Zn₃CdSe₂Te₂ (R3m, rhombohedral) by HISS -> electron effective mass m* 0.14 m_e
IrAsTe (P2₁3, cubic), neutral iridium antisite on the arsenic site, periodic cell with 48 atoms by r2SCAN -> average outward displacement of the defect's nearest neighbors -0.002 Å, maximum host-atom displacement 0.119 Å
Ba2PtCuSb2 (P-6m2), neutral Cu vacancy, 24-atom cell, from the pure elements by r2SCAN -> energy of formation 0.58 eV
ZnAuZr₂ (P4/mmm, tetragonal) by PET-MAD-S 1.6 (machine-learned potential) -> bulk elastic modulus 107 GPa